Zr3ZnN in Cmcm; DFT (r2SCAN); magnetization M 0.00 μB per atom
Cd3RhK in No. 74; DFT (r2SCAN); magnetization M 0.00 μB per atom
Mg3K2F8 in No. 12; DFT (r2SCAN); magnetization M 0.00 μB per atom
B2 RuSc; DFT (r2SCAN); magnetization M 0.00 μB per atom